Q: What does rev-vdW-DF2 give for the reaction RuH2(PF3)* → RuH(PF3)* + H* on Al/Ru-terminated RuAl(110) (remark: this method missed its lab check; a ligand is bound by another atom than usual)?
A: The activation barrier from the adsorbed reactant is 0.12 eV.

Task: estimate the optB88-vdW//rev-vdW-DF2 result for the decomposition of surface-bound MoO₂F₂ to surface-bound MoOF₂ and O on Mo(110) already carrying 10.7 O adatoms per nm² (slab cell with a surface area of 1.12 nm²) (remark: the same calculation in rev-vdW-DF2 missed its lab check on clean surfaces' barriers; the layer rearranges into a higher form than its reference, and a lower one may exist; the layer has a lower arrangement that the search missed; the barrier may be far too high, as the path may not begin at the reactant's lowest pose).
Answer: activation barrier from the adsorbed reactant 0.90 eV

Q: What does optB88-vdW//rev-vdW-DF2 give for the reaction AlH(Me-amd)* → Al(Me-amd)* + H* on Al/Cu-terminated θ-CuAl2(101) (Me-amd: N,N'-dimethylacetamidinate) (remark: the same calculation in rev-vdW-DF2 missed its lab check)?
A: The activation barrier from the adsorbed reactant is 0.36 eV.

Task: estimate the rev-vdW-DF2 result for the reaction RhCp(CO)* → Rh(Cp)* + CO* on Rh(100) (remark: this method missed its lab check; a ligand is bound by another atom than usual; an adsorbate's ring lies on the surface, and has nearly left its metal).
Answer: activation barrier from the adsorbed reactant 0.08 eV